Computed values

r²SCAN gives an O atom (bonded to 3 In and 1 Ga; 3.64 Å from the defect) at interstitial H (charge +1; as a hydroxyl; nearest metals Ga at 2.3 Å, In at 2.8 Å, In at 2.9 Å, In at 3.2 Å and In at 3.3 Å) in low-density a-InGaZnO₄ (ρ = 5.53 g/cm³) (remark: not checked against measurements; a learned potential made the glass; without the cell's charged background, about 0.2 eV higher per unit of positive charge; with the core hole its sign may differ) an initial-state O 1s binding-energy shift (relative to its element's mean in the defect-free film) of -0.02 eV and an initial-state O 1s binding-energy shift (relative to the same atom without the defect) of 0.04 eV.